First-principles data

When HgCdPCl (space group No. 51) is calculated with r²SCAN+rVV10, the formation enthalpy is -0.6 eV per atom.
When ordered Hg0.8Zn0.2Te (space group No. 160) is calculated with r²SCAN+rVV10, the formation enthalpy is -0.2 eV per atom.
We ran r²SCAN+rVV10 on Cs2Bi8Se13 (space group No. 11) and found that its formation enthalpy is -0.6 eV per atom.
We ran r2SCAN meta-GGA on Tl2O3 (space group R-3c) and found that its formation enthalpy is -0.8 eV per atom. Measurements on Tl2O3 (Ia-3) find a formation enthalpy of -390.37 kJ/mol (298 K).
When Sc4Sb3Se (space group No. 65) is calculated with r²SCAN+rVV10, the formation enthalpy is -1.3 eV per atom.
We ran r2SCAN meta-GGA on LiTa3B8 (space group No. 191) and found that its formation enthalpy is -0.6 eV per atom.
When CaHf4N5 (space group No. 87) is calculated with r2SCAN meta-GGA, the formation enthalpy is -1.8 eV per atom.
When murdochite-type Ni6MnO8 is calculated with r²SCAN+U, the formation enthalpy is -1.4 eV per atom.